Task: estimate the HSE06 result for rhombohedral Al$_2$N$_5$Sc$_3$ in R$\bar{3}$m, rhombohedral (+2% biaxial strain in the (0001) plane).
Answer: lowest optical phonon frequency at Γ (imaginary shown as negative) 121.3 1/cm

Task: estimate the MACE-MPA-0 (machine-learned potential) result for rhombohedral Hg$_2$Pb$_3$SeTe$_4$ in R$\bar{3}$m, rhombohedral.
Answer: lowest optical phonon frequency at Γ (imaginary shown as negative) -31.75 1/cm

Task: estimate the GGA-PBEsol result for orthorhombic HfSi$_2$TaW$_2$ in Fmm2, orthorhombic.
Answer: lowest optical phonon frequency at Γ (imaginary shown as negative) 96.03 1/cm, λ$_{ep}$ 0.694 and electronic mean free path ℓ at 300 K 2.693 nm

Q: What does LDA give for alpha-SSn in Pnma, orthorhombic (-0.75% uniaxial strain along [010]) (remark: doubtful: it relaxed to a cell whose proportions differ from the given one's by over 8%)?
A: The lowest optical phonon frequency at Γ (imaginary shown as negative) is 39.23 1/cm.